Calculated properties

GaAl3As4 (Cm), (010) surface, 6.0 Å film by r2SCAN → electron affinity 4.45 eV
BiSbTe3, two-dimensional structure by PBE+D3(BJ) → electron affinity 4.26 eV
NaNCO (R3m), (11-20) surface, 3.5 Å film by r2SCAN → electron affinity 1.28 eV
monoclinic Bi2Sb4Se6Te3 (C2/m, No. 12), two-dimensional structure, N = 2 layers by LDA → electron affinity 4.89 eV